{"compound": "LaCaAsSe", "space_group": "No. 160", "system": "(11-20) surface plane, 8.6 Å thick film", "method": "HISS", "calculated Eg^dir [eV]": 1.905}
{"compound": "TlGeF2Br", "space_group": "P21/m", "system": "sheet, 1 layer", "method": "HISS+SOC", "remark": "doubtful: the cell may not be fully relaxed", "calculated Eg^dir [eV]": 4.044}